Relaxed structures from a DFT study of Co on Ge's site in GeSi3 (P-4m2)

They can include metastable forms and reference structures, such as a clean host or a free molecule. Learned potentials proposed many of the starting structures, and made any amorphous part.

A periodic cell (CoGe11Si36, charge -2, net moment 3 μB), relaxed in HSE06:
48
Lattice="-3.8855 -7.7711 -5.4926 3.8855 -7.7711 5.4926 -7.7711 3.8855 5.4926" pbc="T T T"
Co -3.881 -7.769 -5.478
Si -1.97 -9.732 -2.751
Si -5.802 -5.82 -2.753
Si -1.965 -5.799 -2.742
Si -1.932 -11.67 -1.413
Si -5.818 -7.774 -1.415
Si -1.929 -7.768 -1.428
Si -5.842 -3.886 -1.402
Si -1.925 -3.867 -1.402
Ge -0.015 -11.704 0.027
Ge -7.767 -7.767 -0.008
Ge -3.866 -7.765 -0.006
Ge -0.007 -7.77 0.006
Ge -7.802 -3.877 -0.029
Ge -3.883 -3.875 -0.008
Ge -0.002 -3.844 0.027
Si 0.011 -13.679 1.381
Si -3.889 -9.714 1.387
Si 0.009 -9.735 1.38
Si -7.788 -5.817 1.393
Si -3.884 -5.82 1.397
Si 0.012 -5.813 1.384
Si -7.792 -1.947 1.394
Si -3.88 -1.933 1.395
Si 0.004 -1.866 1.374
Si -5.819 -9.74 2.744
Si -1.938 -9.712 2.737
Si 1.93 -9.694 2.749
Si -5.838 -5.836 2.743
Si -1.934 -5.833 2.744
Si -1.919 -1.955 2.735
Si -5.835 -1.931 2.738
Si 1.933 -5.858 2.753
Si -5.913 -11.653 4.119
Si -5.854 -7.789 4.084
Si -1.934 -7.777 4.096
Si 2.043 -7.78 4.115
Si -5.832 -3.884 4.081
Si -1.958 -3.885 4.087
Si -5.839 0.016 4.085
Ge -3.896 -7.772 5.482
Ge 0.047 -7.775 5.452
Ge -3.892 -3.898 5.505
Ge 0.001 -3.898 5.486
Si -3.886 -5.844 6.903
Si 0.009 -5.848 6.886
Si -3.89 -1.938 6.892
Si -1.923 -5.8 8.241

A periodic cell (CoGe11Si36, charge -3, net moment 2 μB), relaxed in HSE06:
48
Lattice="-3.8855 -7.7711 -5.4926 3.8855 -7.7711 5.4926 -7.7711 3.8855 5.4926" pbc="T T T"
Si -1.967 -9.739 -2.757
Si -5.754 -5.812 -2.78
Si -1.957 -5.789 -2.738
Si -1.929 -11.68 -1.417
Si -5.817 -7.769 -1.435
Si -1.933 -7.77 -1.435
Si -5.834 -3.9 -1.392
Si -1.905 -3.861 -1.397
Ge -3.873 -11.672 0.007
Ge -0.024 -11.729 0.041
Ge -7.753 -7.778 -0.002
Ge -3.875 -7.781 -0.008
Ge -0.012 -7.773 -0.004
Ge -7.806 -3.871 -0.03
Ge -3.869 -3.871 -0.003
Ge 0.006 -3.811 0.051
Si 0.065 -13.754 1.338
Si 0.055 -1.767 1.307
Si -3.901 -9.718 1.411
Si -0.001 -9.747 1.357
Si -7.776 -5.815 1.392
Si -3.88 -5.83 1.393
Si 0.004 -5.803 1.358
Si -7.772 -1.945 1.408
Si -3.849 -1.923 1.397
Si -1.935 -9.727 2.742
Si 1.911 -9.705 2.728
Si 1.911 -5.858 2.735
Si -5.832 -5.832 2.748
Si -1.931 -5.829 2.742
Si -1.86 -1.953 2.71
Si -5.807 -1.93 2.74
Si -5.824 -9.775 2.795
Si 1.967 -7.79 4.05
Si -5.863 -7.787 4.09
Si -1.956 -7.78 4.09
Si -5.819 -3.88 4.091
Si -1.936 -3.875 4.082
Si -5.834 0.013 4.094
Si -6.005 -11.662 4.246
Ge 0.021 -7.767 5.446
Ge -3.906 -7.768 5.489
Co 3.732 -7.748 5.459
Ge -3.871 -3.897 5.506
Si -3.877 -5.84 6.918
Si 0.013 -5.85 6.906
Si -3.882 -1.946 6.91
Si -1.92 -5.774 8.283

A periodic cell (CoGe11Si36, charge -1), relaxed in HSE06:
48
Lattice="-3.8855 -7.7711 -5.4926 3.8855 -7.7711 5.4926 -7.7711 3.8855 5.4926" pbc="T T T"
Si -1.995 -9.69 -2.754
Si -5.874 -5.799 -2.682
Si -1.99 -5.809 -2.723
Si -1.918 -11.661 -1.419
Si -5.862 -7.762 -1.378
Si -1.929 -7.76 -1.392
Si -5.912 -3.853 -1.358
Si -1.96 -3.864 -1.38
Ge 0.012 -11.786 0.027
Ge -3.86 -11.671 -0.011
Ge -3.887 -7.759 -0.006
Ge 0.007 -7.777 0.022
Ge -7.935 -3.881 -0.02
Ge -3.926 -3.87 0.026
Ge -0.015 -3.76 0.033
Si -0.049 -1.673 1.349
Si 0.045 -9.763 1.421
Si -3.865 -9.714 1.375
Si -7.824 -5.818 1.394
Si -3.893 -5.831 1.412
Si 0.039 -5.796 1.42
Si -7.836 -1.946 1.389
Si -3.897 -1.922 1.416
Si -0.087 -13.794 1.486
Si -5.821 -9.739 2.682
Si -1.925 -9.72 2.74
Si -5.864 -5.849 2.739
Si -1.924 -5.823 2.745
Si -5.876 -1.942 2.729
Si -1.94 -1.92 2.751
Si -6.013 -11.716 3.957
Si -5.831 -7.822 4.062
Si -1.854 -7.778 4.08
Si -5.842 -3.895 4.072
Si -1.928 -3.879 4.082
Si -5.875 0.015 4.063
Si 2.273 -7.798 4.201
Ge -3.856 -7.802 5.442
Ge 0.163 -7.799 5.447
Co -7.586 -11.555 5.516
Ge -3.888 -3.896 5.47
Ge -3.936 0.007 5.487
Si -3.889 -5.869 6.84
Si 0.034 -5.866 6.852
Si -3.897 -1.942 6.862
Si -1.925 -5.869 8.136
Si -5.776 -5.812 8.259
Si -5.782 -1.981 8.278

A periodic cell (CoGe11Si36, charge -1), relaxed in HSE06:
48
Lattice="-3.8855 -7.7711 -5.4926 3.8855 -7.7711 5.4926 -7.7711 3.8855 5.4926" pbc="T T T"
Si -1.975 -9.705 -2.734
Si -5.874 -5.797 -2.684
Si -1.974 -5.804 -2.71
Si -1.925 -11.667 -1.411
Si -5.851 -7.762 -1.384
Si -1.921 -7.763 -1.389
Si -5.902 -3.854 -1.356
Si -1.948 -3.856 -1.376
Ge 0.003 -11.777 0.03
Ge -3.881 -7.76 -0.005
Ge 0.009 -7.773 0.026
Ge -7.912 -3.884 -0.011
Ge -3.916 -3.875 0.02
Ge -0.005 -3.771 0.036
Si 0.027 -9.76 1.412
Si -3.878 -9.714 1.379
Si -7.815 -5.828 1.397
Si -3.895 -5.832 1.412
Si 0.023 -5.791 1.409
Si -7.825 -1.944 1.394
Si -3.889 -1.927 1.408
Si -0.002 -1.702 1.365
Si -0.07 -13.754 1.503
Si -5.834 -9.741 2.694
Si -1.936 -9.719 2.741
Si -5.86 -5.854 2.742
Si -1.931 -5.825 2.744
Si -5.862 -1.946 2.73
Si -1.927 -1.917 2.739
Si -5.964 -11.728 3.968
Si -5.84 -7.822 4.071
Si -1.875 -7.777 4.081
Si 2.209 -7.784 4.147
Si -5.843 -3.898 4.071
Si -1.931 -3.875 4.074
Si -5.866 0.005 4.069
Ge -3.865 -7.8 5.446
Ge 0.137 -7.795 5.444
Co -7.604 -11.532 5.5
Ge -3.889 -3.894 5.467
Ge 0.015 -3.898 5.485
Ge -3.922 0.001 5.484
Si -3.892 -5.864 6.842
Si 0.028 -5.863 6.855
Si -3.903 -1.944 6.864
Si -1.93 -5.879 8.143
Si -5.794 -5.819 8.241
Si -5.808 -1.969 8.258

A periodic cell (CoGe11Si36, charge -2, net moment 1 μB), relaxed in HSE06:
48
Lattice="-3.8855 -7.7711 -5.4926 3.8855 -7.7711 5.4926 -7.7711 3.8855 5.4926" pbc="T T T"
Si -5.779 -5.847 -2.762
Si -1.934 -11.696 -1.43
Si -5.834 -7.777 -1.394
Si -1.915 -7.779 -1.399
Si -5.82 -3.906 -1.406
Si -1.925 -3.868 -1.426
Ge -0.02 -11.825 0.012
Ge -3.873 -7.791 0.002
Ge -7.787 -3.894 -0.045
Ge -3.87 -3.886 -0.01
Ge -0.001 -3.745 0.004
Si -0.005 -5.77 1.348
Si 0.037 -13.878 1.378
Si 0.002 -9.795 1.358
Si -3.9 -9.743 1.402
Si -7.76 -5.823 1.392
Si -3.878 -5.839 1.394
Si -7.763 -1.963 1.386
Si -3.854 -1.933 1.385
Si 0.073 -1.702 1.386
Si -1.935 -9.739 2.728
Si -1.93 -5.832 2.736
Si 1.904 -5.846 2.704
Si -9.712 -1.95 2.746
Si -5.811 -1.942 2.733
Si -1.885 -1.932 2.726
Si -5.824 -9.795 2.782
Si -5.825 -5.85 2.751
Si -9.695 -5.841 2.761
Si 1.926 -7.767 4.029
Si -5.855 -7.818 4.08
Si -1.955 -7.791 4.078
Si -5.819 -3.892 4.082
Si -1.934 -3.882 4.073
Si -5.828 0.008 4.081
Si -5.975 -11.689 4.228
Ge 0.003 -7.774 5.444
Co 3.723 -7.803 5.423
Ge -3.903 -7.781 5.479
Ge -7.763 -3.896 5.501
Ge -3.873 -3.907 5.492
Ge 0.014 -3.91 5.481
Ge -3.885 -0.017 5.508
Si -3.868 -5.851 6.905
Si 0.015 -5.853 6.89
Si -3.882 -1.966 6.904
Si -5.852 -5.825 8.203
Si -1.911 -5.794 8.261

A periodic cell (CoGe11Si36, charge +1), relaxed in DD-RSH-CAM:
48
Lattice="-3.8855 -7.7711 -5.4926 3.8855 -7.7711 5.4926 -7.7711 3.8855 5.4926" pbc="T T T"
Co -3.863 -7.782 -5.305
Si -5.844 -5.842 -2.755
Si -1.95 -11.658 -1.397
Si -5.83 -7.776 -1.4
Si -1.964 -7.773 -1.407
Si -5.853 -3.889 -1.411
Si -1.97 -3.896 -1.413
Ge -3.884 -11.649 0.019
Ge -3.895 -7.775 0.014
Ge -7.852 -3.898 -0.021
Ge -3.906 -3.893 0
Si -0.016 -13.561 1.386
Si -3.902 -9.718 1.432
Si -7.769 -5.828 1.404
Si -3.879 -5.831 1.408
Si -0.021 -2.003 1.389
Si -7.77 -1.949 1.389
Si -3.888 -1.938 1.385
Si 0.02 -9.686 1.46
Si 0.023 -5.853 1.457
Si -9.723 -5.819 2.725
Si -5.821 -5.815 2.742
Si -9.721 -1.96 2.715
Si -5.828 -1.946 2.721
Si -1.958 -1.939 2.736
Si -5.857 -9.725 2.771
Si -1.947 -9.718 2.751
Si -1.938 -5.821 2.754
Si -5.795 -7.763 4.074
Si -1.906 -7.771 4.092
Si -5.817 -3.875 4.081
Si -1.932 -3.886 4.096
Si -5.82 -0.009 4.068
Si -6.005 -11.645 4.172
Si 2.138 -7.767 4.203
Ge -7.772 -0.036 5.435
Ge -3.855 -7.772 5.49
Ge 0.073 -7.762 5.477
Ge -7.75 -7.737 5.454
Ge -7.769 -3.883 5.469
Ge -3.882 -3.884 5.499
Ge -3.892 0.002 5.494
Si -3.884 -5.832 6.905
Si -0.025 -5.818 6.919
Si -3.887 -1.941 6.9
Si -5.795 -5.814 8.275
Si -1.974 -5.805 8.27
Si -5.794 -1.953 8.274

A periodic cell (CoGe11Si36, charge -3, net moment 2 μB), relaxed in DD-RSH-CAM:
48
Lattice="-3.8855 -7.7711 -5.4926 3.8855 -7.7711 5.4926 -7.7711 3.8855 5.4926" pbc="T T T"
Si -5.764 -5.803 -2.761
Si -1.978 -9.753 -2.747
Si -1.972 -5.776 -2.738
Si -1.926 -7.765 -1.455
Si -1.919 -11.688 -1.411
Si -5.817 -7.771 -1.435
Si -5.833 -3.89 -1.382
Si -1.888 -3.851 -1.401
Ge -7.753 -7.768 0.002
Ge -3.862 -7.767 -0.023
Ge -0.01 -7.768 -0.013
Ge -7.803 -3.871 -0.024
Ge -3.855 -3.87 -0.011
Ge -0.021 -11.719 0.054
Ge 0.019 -3.823 0.052
Si 0.039 -13.716 1.362
Si -3.889 -9.704 1.392
Si -0.008 -9.735 1.356
Si -7.786 -5.811 1.406
Si -3.879 -5.825 1.395
Si 0.001 -5.809 1.36
Si -7.785 -1.951 1.419
Si -3.848 -1.932 1.404
Si 0.034 -1.822 1.35
Si -1.938 -9.721 2.745
Si 1.907 -9.701 2.723
Si 1.91 -5.856 2.731
Si -5.832 -5.844 2.747
Si -1.933 -5.835 2.746
Si -1.873 -1.969 2.734
Si -5.811 -1.923 2.739
Si -5.802 -9.769 2.774
Si 1.937 -7.786 4.029
Si -5.865 -7.796 4.091
Si -1.965 -7.781 4.098
Si -5.821 -3.883 4.076
Si -1.957 -3.89 4.095
Si -5.824 0.024 4.083
Si -5.951 -11.656 4.187
Ge 0.02 -7.78 5.445
Co 3.746 -7.765 5.445
Ge -3.915 -7.773 5.502
Ge -3.889 -3.897 5.519
Ge 0.01 -3.9 5.493
Si 0.027 -5.856 6.894
Si -3.876 -5.841 6.927
Si -3.876 -1.939 6.916
Si -1.898 -5.772 8.261

A periodic cell (CoGe11Si36, charge -3, net moment 2 μB), relaxed in DD-RSH-CAM:
48
Lattice="-3.8855 -7.7711 -5.4926 3.8855 -7.7711 5.4926 -7.7711 3.8855 5.4926" pbc="T T T"
Si -1.96 -9.748 -2.725
Si -5.817 -5.797 -2.727
Si -1.963 -5.77 -2.724
Si -1.934 -7.757 -1.457
Si -1.925 -11.688 -1.411
Si -5.821 -7.766 -1.434
Si -5.834 -3.874 -1.381
Si -1.897 -3.85 -1.393
Ge -0.007 -11.697 0.035
Ge -7.757 -7.766 0.003
Ge -3.865 -7.752 -0.027
Ge -0.018 -7.771 -0.012
Ge -7.79 -3.865 -0.005
Ge -3.858 -3.871 0.003
Ge 0.025 -3.851 0.042
Si 0.001 -13.631 1.431
Si -3.876 -9.691 1.365
Si -0.014 -9.724 1.365
Si -7.787 -5.813 1.401
Si -3.886 -5.827 1.393
Si -0.007 -5.827 1.372
Si -7.79 -1.94 1.416
Si -3.872 -1.93 1.401
Si -0.001 -1.914 1.43
Si -5.797 -9.73 2.727
Si -1.947 -9.72 2.748
Si 1.907 -9.709 2.729
Si 1.915 -5.855 2.736
Si -5.824 -1.921 2.749
Si -5.835 -5.844 2.75
Si -1.945 -5.835 2.753
Si -1.928 -1.969 2.772
Si -5.838 -11.652 4.056
Si -5.848 -7.795 4.073
Si -1.956 -7.782 4.077
Si 1.97 -7.788 4.055
Si -5.837 -3.883 4.064
Si -1.974 -3.902 4.097
Si -5.822 0.026 4.073
Ge 0.018 -7.791 5.442
Ge -3.901 -7.777 5.491
Ge -3.909 -3.906 5.518
Ge 0.002 -3.899 5.494
Co -7.768 3.884 5.49
Si -3.89 -5.85 6.91
Si 0.021 -5.867 6.867
Si -3.887 -1.943 6.896
Si -1.904 -5.807 8.222

A periodic cell (CoGe11Si36, charge -1), relaxed in DD-RSH-CAM:
48
Lattice="-3.8855 -7.7711 -5.4926 3.8855 -7.7711 5.4926 -7.7711 3.8855 5.4926" pbc="T T T"
Si -1.962 -9.704 -2.736
Si -5.869 -5.81 -2.705
Si -1.954 -5.818 -2.724
Si -1.939 -11.686 -1.433
Si -5.86 -7.761 -1.379
Si -1.92 -7.766 -1.395
Si -5.839 -3.856 -1.378
Si -1.934 -3.851 -1.409
Ge -0.01 -11.804 0.003
Ge -3.879 -7.757 -0.013
Ge 0.009 -7.772 0.017
Ge -7.81 -3.881 -0.035
Ge -3.878 -3.873 0.01
Si 0.019 -9.777 1.389
Si -3.873 -9.708 1.374
Si -7.797 -5.814 1.397
Si -3.894 -5.827 1.406
Si 0.016 -5.777 1.398
Si -7.802 -1.949 1.388
Si -3.897 -1.922 1.407
Si -0.022 -1.732 1.423
Si -0.047 -13.763 1.509
Si -5.804 -9.748 2.709
Si -1.931 -9.716 2.728
Si -5.853 -5.848 2.746
Si -1.937 -5.821 2.737
Si -5.856 -1.941 2.739
Si 1.939 -5.871 2.756
Si -1.952 -1.921 2.76
Si -5.884 -11.689 4.038
Si -5.844 -7.819 4.065
Si -1.922 -7.774 4.074
Si 2.088 -7.798 4.146
Si -5.836 -3.894 4.075
Si -1.94 -3.884 4.082
Si -5.841 0.025 4.059
Ge 0.058 -7.796 5.432
Co -7.67 -11.597 5.511
Ge -3.89 -7.786 5.463
Ge -3.889 -3.892 5.487
Ge 0.015 -3.894 5.481
Ge -3.921 -0.001 5.509
Ge -7.769 0.143 5.493
Si -3.886 -5.854 6.873
Si 0.014 -5.866 6.851
Si -3.893 -1.95 6.898
Si -5.824 -5.811 8.224
Si -1.915 -5.829 8.177

A periodic cell (CoGe11Si36, charge -1, net moment 2 μB), relaxed in DD-RSH-CAM:
48
Lattice="-3.8855 -7.7711 -5.4926 3.8855 -7.7711 5.4926 -7.7711 3.8855 5.4926" pbc="T T T"
Si -1.932 -9.73 -2.721
Si -5.838 -5.813 -2.723
Si -1.926 -5.797 -2.723
Si -1.943 -11.692 -1.415
Si -5.835 -7.769 -1.399
Si -1.928 -7.763 -1.416
Si -5.826 -3.873 -1.379
Si -1.927 -3.848 -1.397
Ge -0.01 -11.738 -0.007
Ge -7.774 -7.772 0.013
Ge -3.872 -7.759 -0.015
Ge -7.787 -3.876 -0.024
Ge -3.869 -3.877 0.007
Si -0.001 -9.755 1.376
Si -3.88 -9.703 1.378
Si -7.779 -5.815 1.397
Si -3.888 -5.828 1.403
Si -0.004 -5.797 1.376
Si -7.778 -1.941 1.394
Si -3.876 -1.925 1.397
Si 0.005 -13.633 1.489
Si 0.006 -1.904 1.483
Si -5.805 -9.734 2.722
Si -1.94 -9.725 2.733
Si 1.921 -9.71 2.72
Si -5.839 -5.833 2.746
Si -1.941 -5.825 2.74
Si 1.912 -5.848 2.726
Si -5.829 -1.928 2.734
Si -1.946 -1.956 2.771
Si -5.837 -11.657 4.062
Si -5.841 -7.795 4.069
Si -1.953 -7.779 4.076
Si 1.952 -7.782 4.054
Si -5.828 -3.879 4.075
Si -1.96 -3.898 4.103
Si -5.817 0.023 4.071
Ge 0.012 -7.784 5.435
Ge -3.9 -7.773 5.477
Ge -7.771 -3.887 5.489
Ge -3.897 -3.899 5.507
Ge 0.003 -3.893 5.489
Ge -7.758 0.076 5.49
Si 0.014 -5.859 6.865
Si -3.886 -5.846 6.901
Si -3.892 -1.949 6.903
Si -1.909 -5.811 8.21
Co -3.89 -3.883 10.968

A periodic cell (CoGe11Si36, charge -2, net moment 1 μB), relaxed in DD-RSH-CAM:
48
Lattice="-3.8855 -7.7711 -5.4926 3.8855 -7.7711 5.4926 -7.7711 3.8855 5.4926" pbc="T T T"
Si -1.948 -9.741 -2.735
Si -5.794 -5.833 -2.747
Si -1.942 -5.816 -2.737
Si -1.934 -11.705 -1.428
Si -5.836 -7.78 -1.404
Si -1.917 -7.779 -1.423
Si -5.814 -3.896 -1.39
Si -1.906 -3.859 -1.418
Ge -0.019 -11.802 0.013
Ge -7.769 -7.783 0.019
Ge -3.868 -7.777 -0.017
Ge -7.78 -3.89 -0.038
Ge -3.853 -3.884 -0.007
Si 0.026 -13.798 1.417
Si 0 -9.787 1.353
Si -3.881 -9.721 1.386
Si -7.776 -5.82 1.401
Si -3.882 -5.838 1.397
Si -0.002 -5.785 1.353
Si -7.77 -1.966 1.401
Si -3.858 -1.939 1.4
Si 0.03 -1.772 1.407
Si -1.931 -9.738 2.733
Si -5.834 -5.854 2.749
Si 1.905 -5.86 2.713
Si -1.933 -5.838 2.736
Si -1.9 -1.958 2.749
Si -5.815 -1.937 2.741
Si -5.797 -9.78 2.756
Si 1.896 -7.792 4.015
Si -5.854 -7.818 4.077
Si -1.966 -7.791 4.081
Si -5.821 -3.895 4.076
Si -1.946 -3.901 4.089
Si -5.816 0.021 4.073
Si -5.91 -11.673 4.161
Ge 0 -7.795 5.441
Co 3.752 -7.785 5.396
Ge -3.912 -7.789 5.488
Ge -7.768 -3.897 5.491
Ge -3.883 -3.904 5.505
Ge 0.013 -3.909 5.487
Ge -7.755 0.113 5.503
Si -3.872 -5.852 6.907
Si 0.021 -5.87 6.878
Si -3.878 -1.96 6.915
Si -5.856 -5.833 8.197
Si -1.899 -5.79 8.239

A periodic cell (CoGe11Si36, charge -2, net moment 3 μB), relaxed in DD-RSH-CAM:
48
Lattice="-3.8855 -7.7711 -5.4926 3.8855 -7.7711 5.4926 -7.7711 3.8855 5.4926" pbc="T T T"
Si -5.814 -5.808 -2.75
Si -1.962 -9.761 -2.741
Si -1.96 -5.786 -2.739
Si -1.93 -7.771 -1.458
Si -1.933 -11.696 -1.41
Si -5.819 -7.779 -1.437
Si -5.822 -3.894 -1.384
Si -1.901 -3.87 -1.397
Ge -0.017 -11.701 0.027
Ge -3.863 -7.766 -0.032
Ge -0.018 -7.784 -0.009
Ge -7.783 -3.88 -0.022
Ge -3.855 -3.887 -0.001
Ge 0.015 -3.872 0.032
Si 0.007 -13.625 1.416
Si -3.878 -9.699 1.376
Si -0.003 -9.742 1.361
Si -7.79 -5.829 1.391
Si -3.889 -5.839 1.398
Si 0 -5.834 1.369
Si -7.789 -1.955 1.406
Si -3.877 -1.947 1.402
Si 0.001 -1.947 1.415
Si -5.802 -9.746 2.726
Si -1.938 -9.734 2.736
Si 1.913 -9.722 2.724
Si -5.844 -5.853 2.743
Si 1.919 -5.865 2.731
Si -1.94 -5.845 2.739
Si -5.83 -1.939 2.744
Si -1.926 -1.987 2.752
Si -5.839 -11.664 4.066
Si -5.856 -7.805 4.078
Si -1.954 -7.793 4.081
Si 1.979 -7.801 4.053
Si -5.835 -3.899 4.074
Si -1.96 -3.91 4.1
Si -5.83 0.014 4.073
Ge 0.027 -7.804 5.434
Ge -3.904 -7.791 5.481
Ge -3.899 -3.915 5.51
Ge 0.003 -3.906 5.499
Ge -3.874 -0.01 5.479
Co -7.767 3.871 5.497
Si -3.891 -5.864 6.902
Si 0.012 -5.88 6.87
Si -3.885 -1.951 6.893
Si -1.913 -5.814 8.217

A periodic cell (CoGe11Si36, charge +1), relaxed in HSE06:
48
Lattice="-3.8855 -7.7711 -5.4926 3.8855 -7.7711 5.4926 -7.7711 3.8855 5.4926" pbc="T T T"
Co -3.879 -7.769 -5.433
Si -1.945 -9.703 -2.747
Si -5.838 -5.842 -2.737
Si -1.95 -11.657 -1.393
Si -5.83 -7.774 -1.387
Si -1.948 -7.775 -1.387
Si -5.849 -3.885 -1.397
Si -1.971 -3.888 -1.403
Ge -3.886 -11.65 0.013
Ge -3.889 -7.771 0.018
Ge -7.813 -3.894 0.019
Ge -3.904 -3.888 0.014
Si -0.01 -13.625 1.405
Si -3.889 -9.718 1.418
Si 0.01 -9.715 1.435
Si -7.77 -5.836 1.413
Si -3.883 -5.83 1.412
Si 0.009 -5.828 1.428
Si -7.77 -1.939 1.401
Si -3.888 -1.944 1.407
Si -0.006 -1.922 1.403
Si -9.713 -1.962 2.738
Si -5.832 -1.949 2.745
Si -1.95 -1.932 2.749
Si -5.848 -9.709 2.756
Si -1.942 -9.719 2.757
Si -5.826 -5.825 2.754
Si -1.937 -5.825 2.754
Si -5.906 -11.654 4.116
Si -5.808 -7.772 4.088
Si -1.911 -7.773 4.09
Si 2.022 -7.765 4.129
Si -5.824 -3.885 4.092
Si -1.933 -3.886 4.093
Si -5.828 -0.006 4.082
Ge -7.76 -7.788 5.472
Ge -3.862 -7.776 5.491
Ge 0.039 -7.767 5.518
Ge -7.765 -3.886 5.493
Ge -3.881 -3.884 5.493
Ge -7.779 0.017 5.46
Ge -3.895 0.005 5.496
Si -3.88 -5.832 6.885
Si -0.007 -5.813 6.911
Si -3.884 -1.942 6.886
Si -5.799 -5.838 8.249
Si -5.804 -1.928 8.247
Si -1.965 -5.831 8.25

A periodic cell (CoGe11Si36, net moment 1 μB), relaxed in HSE06:
48
Lattice="-3.8855 -7.7711 -5.4926 3.8855 -7.7711 5.4926 -7.7711 3.8855 5.4926" pbc="T T T"
Co -3.885 -7.766 -5.445
Si -1.934 -9.715 -2.697
Si -5.836 -5.825 -2.706
Si -1.931 -5.815 -2.701
Si -1.925 -11.682 -1.387
Si -5.842 -7.766 -1.37
Si -1.927 -7.766 -1.371
Si -5.889 -3.877 -1.37
Si -1.967 -3.858 -1.371
Ge -3.869 -11.666 0.012
Ge -3.884 -7.762 0.017
Ge 0.012 -7.77 0.02
Ge -7.896 -3.882 0
Ge -3.921 -3.874 0.031
Ge -0.011 -3.786 0.013
Si 0.013 -9.756 1.408
Si -3.878 -9.717 1.399
Si -7.798 -5.82 1.41
Si -3.89 -5.827 1.421
Si 0.005 -5.794 1.408
Si -7.792 -1.94 1.401
Si -3.876 -1.927 1.42
Si 0.006 -13.703 1.484
Si 0.005 -1.832 1.479
Si -5.839 -9.714 2.712
Si -1.935 -9.729 2.748
Si -5.842 -1.933 2.741
Si -5.846 -5.829 2.75
Si -1.933 -5.826 2.755
Si -1.947 -1.941 2.788
Si -5.991 -11.66 4.044
Si -5.818 -7.792 4.074
Si -1.873 -7.783 4.084
Si 2.107 -7.775 4.05
Si -5.831 -3.882 4.085
Si -1.935 -3.898 4.111
Si -5.854 0.018 4.08
Ge -7.749 -7.872 5.501
Ge -3.85 -7.793 5.46
Ge 0.119 -7.778 5.479
Ge -3.891 -3.893 5.493
Ge -3.913 0.018 5.493
Si -3.885 -5.859 6.861
Si 0.021 -5.839 6.895
Si -3.893 -1.932 6.866
Si -5.811 -5.848 8.218
Si -1.949 -5.837 8.203
Si -5.816 -1.933 8.222

A periodic cell (CoGe11Si36, charge +1), relaxed in DD-RSH-CAM:
48
Lattice="-3.8855 -7.7711 -5.4926 3.8855 -7.7711 5.4926 -7.7711 3.8855 5.4926" pbc="T T T"
Co -3.882 -7.773 -5.459
Si -1.931 -9.711 -2.722
Si -5.845 -5.831 -2.723
Si -1.951 -11.664 -1.39
Si -5.821 -7.771 -1.387
Si -1.935 -7.766 -1.39
Si -5.843 -3.884 -1.383
Si -1.962 -3.88 -1.389
Ge -3.893 -11.649 0.015
Ge -7.771 -7.77 0.004
Ge -3.876 -7.762 0.012
Ge -7.791 -3.886 0.039
Ge -3.895 -3.89 0.019
Si -3.882 -9.705 1.409
Si -0.002 -9.726 1.419
Si -7.768 -5.841 1.418
Si -3.882 -5.831 1.42
Si -0.002 -5.817 1.412
Si -7.77 -1.926 1.41
Si -3.889 -1.948 1.411
Si -0.001 -13.546 1.474
Si -0.001 -2.002 1.475
Si -5.84 -9.696 2.734
Si -5.83 -1.944 2.748
Si -1.944 -9.725 2.759
Si -5.825 -5.829 2.759
Si -1.936 -5.823 2.76
Si -9.697 -1.941 2.763
Si -1.961 -1.94 2.766
Si -5.789 -11.654 4.037
Si 1.909 -7.773 4.035
Si -5.818 -7.774 4.087
Si -1.93 -7.777 4.085
Si -5.83 -3.884 4.086
Si -1.946 -3.888 4.101
Si -5.821 -0.005 4.085
Ge -7.769 -7.786 5.477
Ge -3.874 -7.771 5.488
Ge 0.017 -7.774 5.514
Ge -7.762 -3.887 5.504
Ge -3.892 -3.893 5.495
Ge -7.773 0.016 5.468
Si -3.884 -5.834 6.889
Si 0.001 -5.82 6.904
Si -3.889 -1.948 6.883
Si -5.816 -5.858 8.226
Si -1.954 -5.845 8.232
Si -5.821 -1.918 8.227

A periodic cell (CoGe11Si36, net moment 1 μB), relaxed in DD-RSH-CAM:
48
Lattice="-3.8855 -7.7711 -5.4926 3.8855 -7.7711 5.4926 -7.7711 3.8855 5.4926" pbc="T T T"
Co -3.88 -7.766 -5.458
Si -1.932 -9.73 -2.683
Si -5.841 -5.812 -2.697
Si -1.925 -5.792 -2.684
Si -1.924 -11.687 -1.378
Si -5.833 -7.766 -1.38
Si -1.923 -7.761 -1.385
Si -5.877 -3.873 -1.36
Si -1.95 -3.851 -1.357
Ge -3.877 -11.663 0.013
Ge -3.874 -7.756 0.005
Ge 0.01 -7.77 0.018
Ge -7.864 -3.877 0.019
Ge -3.908 -3.875 0.033
Ge 0.003 -3.806 0.02
Si 0.002 -9.752 1.395
Si -3.868 -9.704 1.391
Si -7.8 -5.828 1.415
Si -3.889 -5.828 1.422
Si -0.005 -5.797 1.396
Si -7.795 -1.93 1.412
Si -3.874 -1.931 1.424
Si 0.01 -13.61 1.529
Si 0.006 -1.924 1.523
Si -5.824 -9.702 2.698
Si -5.846 -5.833 2.749
Si -5.839 -1.932 2.743
Si -1.935 -9.729 2.752
Si -1.935 -5.824 2.756
Si -1.951 -1.957 2.801
Si -5.867 -11.658 3.987
Si 1.995 -7.78 3.989
Si -5.828 -7.79 4.075
Si -1.902 -7.781 4.081
Si -5.834 -3.884 4.079
Si -1.952 -3.904 4.123
Si -5.843 0.016 4.078
Ge -7.754 -7.852 5.509
Ge -3.866 -7.788 5.465
Ge 0.084 -7.787 5.471
Ge -3.904 -3.898 5.504
Ge -3.903 0.012 5.492
Si -3.89 -5.859 6.873
Si 0.029 -5.848 6.884
Si -3.894 -1.935 6.874
Si -5.829 -5.861 8.208
Si -1.933 -5.846 8.189
Si -5.834 -1.925 8.21
